Simulation summary

| Crystal | Symmetry | Method | Result |
|---|---|---|---|
| orthorhombic Rh5Fe3 | Cmmm | DFT (r2SCAN) | mean Bader basin volume V_Bader of Fe 10.1 Å3; mean Bader basin volume V_Bader of Rh 15.6 Å3 |
| rhombohedral FeK6F12 | R-3 | r2SCAN+U | mean Bader basin volume V_Bader of K 19.4 Å3; mean Bader basin volume V_Bader of Fe 7.3 Å3; mean Bader basin volume V_Bader of F 16.8 Å3 |
| hexagonal Sr2Si | P63/mmc | DFT (r2SCAN) | mean Bader basin volume V_Bader of Sr 22.3 Å3; mean Bader basin volume V_Bader of Si 50.5 Å3 |
| rhombohedral Sc2PTe | R3m | DFT (r2SCAN) | mean Bader basin volume V_Bader of Sc 11.6 Å3; mean Bader basin volume V_Bader of P 28.7 Å3; mean Bader basin volume V_Bader of Te 35.7 Å3 |
| triclinic C4H16Mo4N2O14 | P-1 | r2SCAN+U+rVV10 | mean Bader basin volume V_Bader of N 10.6 Å3; mean Bader basin volume V_Bader of H 4.5 Å3; mean Bader basin volume V_Bader of Mo 9.1 Å3; mean Bader basin volume V_Bader of C 8.7 Å3; mean Bader basin volume V_Bader of O 15.6 Å3 |
| hexagonal AuMg3 | P63cm | DFT (r2SCAN) | mean Bader basin volume V_Bader of Mg 7.8 Å3; mean Bader basin volume V_Bader of Au 56.1 Å3 |
| triclinic V2Ce5O12 | P1 | r2SCAN+U | mean Bader basin volume V_Bader of Ce 16.9 Å3; mean Bader basin volume V_Bader of V 7.4 Å3; mean Bader basin volume V_Bader of O 13.9 Å3 |
| orthorhombic Pt2Rh3Mn3 | Cmmm | DFT (r2SCAN) | mean Bader basin volume V_Bader of Mn 10.2 Å3; mean Bader basin volume V_Bader of Rh 15.5 Å3; mean Bader basin volume V_Bader of Pt 18.2 Å3 |